DFT results

When ReGe2 (phase not stated) is measured, the formation enthalpy is -8.37 kJ/mol (vapor-tension measurements). With PBEsol, we obtain for tetragonal ReGe₂ (I4/mmm) an E_f of 0.13 eV/atom. Calculations on rhombohedral SnMg₂GeO₆ (R3) with WC yield a calculated band gap Eg of 3.15 eV. Calculations on tetragonal MnCsAs (P4/nmm) with PBEsol yield a magnetization M of 0.00 Bohr magnetons per atom. With r²SCAN, we obtain for tetragonal TiNb₄N₅ (I4/mmm) ((100)-plane biaxial strain: +0.5%) an average volume per atom of 10.6 A^3/atom.